First-principles data

orthorhombic NbY3O7 (Cmcm), under biaxial strain of +0.8% in the (001) plane | hybrid DFT (HSE06) (remark: doubtful) | effective mass of electrons: 1.44 m_0
monoclinic SnPb2MgS4 (C2/m) | TM | effective mass of electrons: 0.26 m_0
orthorhombic Pb3Cd2S3Se2 (Imm2) | DFT (LDA) | effective mass of electrons: 0.90 m_0
RbMnSb (P4/nmm) | DFT-PBEsol (remark: doubtful) | effective mass of electrons: 1.50 m_0
rhombohedral Mg7S2Te5 (R3m) | DFT-PBEsol | effective mass of electrons: 0.24 m_0
monoclinic arsenic pentachloride (C2/m), at 1.5 GPa | rev-vdW-DF2 | effective mass of electrons: 0.40 m_0
cubic LaOH (F-43m) | DFT (r2SCAN) | effective mass of electrons: 0.97 m_0
orthorhombic titanium dichloride (Fmm2) | OFR2 (remark: doubtful) | effective mass of electrons: 1.16 m_0
rhombohedral Cd3MgTeSe3 (R3m) | DFT (r2SCAN) | effective mass of electrons: 0.13 m_0
triclinic GaAl5N5As (P1), under biaxial strain of -1.2% in the (001) plane | DFT (r2SCAN) | effective mass of electrons: 0.27 m_0
RbLi2BrCl2 (Immm), -1.6% uniaxial strain along [010] | N12-SX | effective mass of electrons: 0.41 m_0
trigonal Zn3HgS4 (P3m1), (0001) in-plane biaxial strain of +2%, no out-of-plane cell relaxation | TASK | effective mass of electrons: 0.23 m_0
AgGaO2 (P3m1) | DFT-PBEsol | effective mass of electrons: 0.22 m_0
rhombohedral Sc4Se3Te3 (R-3m), (0001) in-plane biaxial strain of +1.5%, no out-of-plane cell relaxation | rev-vdW-DF2 | effective mass of electrons: 0.60 m_0
hexagonal NbNaS2 (P-6m2) | LDA+SOC | effective mass of electrons: 0.51 m_0
monoclinic FePSe (P2_1/c), under uniaxial strain of -1.5% in the [001] direction | DFT (r2SCAN) (remark: doubtful: the gap is so narrow that the bands may be inverted) | effective mass of electrons: 1.67 m_0
half-Heusler RhThSb | DFT (r2SCAN) | effective mass of electrons: 0.36 m_0
C6H2B2Br2Se4 (P-1), on the lattice of C6H2B2Cl2Se4 | r²SCAN+D3(BJ)-ATM | effective mass of electrons: 1.43 m_0
monoclinic Si2C3 (C2/m), under uniaxial strain of +1% in the [100] direction | GLLB-SC | effective mass of electrons: 0.59 m_0
monoclinic Sn2Cd2MgO5 (Cm) | DFT-PBEsol | effective mass of electrons: 0.58 m_0
ZrTi2Pt3Si3 (P3m1) | GLLB-SC | effective mass of electrons: 0.53 m_0
orthorhombic Mg4CdSeTe4 (Imm2) | DFT (r2SCAN) | effective mass of electrons: 0.21 m_0
RaMnTeO6 (P312) | AK13 (remark: doubtful) | effective mass of electrons: 1.56 m_0
tetragonal Sn2LaCsO6 (P4/mmm) | DFT (r2SCAN) | effective mass of electrons: 0.21 m_0
cubic Sn3As4 (P-43m) | WC | effective mass of electrons: 0.09 m_0
monoclinic C8H20AuF6N4P (C2/m), at 4 GPa | HSE06+D3 (remark: doubtful) | effective mass of electrons: 1.48 m_0
orthorhombic Al2Ga2ZnMgO8 (Imm2), under biaxial strain of -1% in the (001) plane | DFT-PBEsol | effective mass of electrons: 0.30 m_0
triclinic Bi2SO5 (P1) | DFT (r2SCAN) | effective mass of electrons: 0.76 m_0
tetragonal GaBN2 (P-4m2), uniaxial ε_[110] = +2%, ε⊥ = 0 | DFT (r2SCAN) (remark: doubtful: the result may have an error that comes from the set-up or the analysis) | effective mass of electrons: 0.46 m_0
NaGdRuH6 (F-43m) | PBEsol+U+SOC (remark: doubtful) | effective mass of electrons: 0.63 m_0
tetragonal Sr4PBiS (I4mm), at 3 GPa | DFT-PBEsol (remark: doubtful) | effective mass of electrons: 0.11 m_0
HP2-SiS2 (P21/c) | DFT (r2SCAN) | effective mass of electrons: 0.92 m_0